DFT results

Al2 Cu1 (I4/mcm), He interstitial, under 1 bar of He, if no compound forms | PBEsol on rescaled r2SCAN geometries (remark: not checked against measurements) | log10 of the helium solubility (atoms per host atom) at 100 °C -36.9 | log10 of the helium solubility (atoms per host atom) at 400 °C -23.3 | log10 of the helium solubility (atoms per host atom) at 800 °C -17.0
Al3Sc (Pm-3m), interstitial He, under 1 bar of He, if no compound forms | r2SCAN+rVV10 on rescaled r2SCAN geometries (remark: not checked against measurements) | log10 of the helium solubility (atoms per host atom) at 100 °C -48.4 | log10 of the helium solubility (atoms per host atom) at 400 °C -29.9 | log10 of the helium solubility (atoms per host atom) at 800 °C -21.3
Si2 Ti1 (Fddd), He interstitial, under 1 bar of He, if no compound forms | PBEsol on rescaled r2SCAN geometries (remark: not checked against measurements) | log10 of the helium solubility (atoms per host atom) at 100 °C -58.3 | log10 of the helium solubility (atoms per host atom) at 400 °C -35.0 | log10 of the helium solubility (atoms per host atom) at 800 °C -24.2